First-principles data

| compound | symmetry | case | functional | result | measured |
|---|---|---|---|---|---|
| β-Sn<sub>3</sub>N<sub>4</sub> | #176 | - | PET-OMat-S (machine-learned potential) | Voigt–Reuss–Hill shear modulus 29.88 GPa; Young's modulus (Voigt–Reuss–Hill average) 82.16 GPa; stiffness matrix element C11 148.5 GPa; stiffness matrix element C12 98.60 GPa; stiffness matrix element C13 64.58 GPa; stiffness matrix element C33 240.8 GPa | Sn3N4 (γ, spinel, Fd-3m): shear modulus 64 GPa (nanoindentation) |
| ZrAl<sub>2</sub>Sn | #25 | - | PET-OMat-S (machine-learned potential) | Voigt–Reuss–Hill shear modulus 42.58 GPa; Young's modulus (Voigt–Reuss–Hill average) 108.3 GPa; Poisson's ratio (Hill) 0.272; isotropic aggregate V<sub>P</sub> 5.027 km s⁻¹; transverse sound velocity v<sub>t</sub> of the polycrystalline aggregate 2.814 km s⁻¹; θ<sub>D</sub> from the mean sound velocity 341.4 K | - |
| TeMoO<sub>6</sub> | #123 | - | CHGNet 0.3.0 (machine-learned potential) | Voigt–Reuss–Hill shear modulus 94.48 GPa; Young's modulus (Voigt–Reuss–Hill average) 238.9 GPa; stiffness matrix element C11 291.8 GPa; stiffness matrix element C12 186.7 GPa; stiffness matrix element C13 27.55 GPa; stiffness matrix element C33 452.9 GPa | - |
| VRuSb | #216 | on the lattice of NbRuSb | PET-OMat-S+D3(BJ) (machine-learned potential) | Voigt–Reuss–Hill shear modulus 35.27 GPa; Young's modulus (Voigt–Reuss–Hill average) 93.69 GPa; stiffness matrix element C11 151.1 GPa; stiffness matrix element C12 60.75 GPa; stiffness matrix element C44 29.86 GPa; Poisson's ratio (Hill) 0.328 | - |
| CsYMg<sub>8</sub> | #12 | - | PET-OMat-S (machine-learned potential) | Voigt–Reuss–Hill shear modulus 10.92 GPa; Young's modulus (Voigt–Reuss–Hill average) 27.57 GPa | - |
| PbTaSbO<sub>6</sub> | #216 | - | SevenNet-0+D3(BJ) (machine-learned potential) | Voigt–Reuss–Hill shear modulus 60.50 GPa; Young's modulus (Voigt–Reuss–Hill average) 163.8 GPa; stiffness matrix element C11 379.5 GPa; stiffness matrix element C12 90.15 GPa; stiffness matrix element C44 30.64 GPa; Poisson's ratio (Hill) 0.354 | - |
| ordered Sb<sub>2</sub>Se<sub>0.5</sub>Te<sub>2.5</sub> | #166 | - | PBE+D3(BJ) | Voigt–Reuss–Hill shear modulus 25.90 GPa; Young's modulus (Voigt–Reuss–Hill average) 63.94 GPa; stiffness matrix element C11 84.25 GPa; stiffness matrix element C12 19.91 GPa; stiffness matrix element C13 27.21 GPa; stiffness matrix element C33 50.96 GPa | - |
| BaPdAgIn<sub>2</sub> | #107 | - | SevenNet-0 (machine-learned potential) | Voigt–Reuss–Hill shear modulus 11.56 GPa; Young's modulus (Voigt–Reuss–Hill average) 32.20 GPa; stiffness matrix element C11 65.90 GPa; stiffness matrix element C12 35.34 GPa; stiffness matrix element C13 46.93 GPa; stiffness matrix element C33 62.41 GPa | - |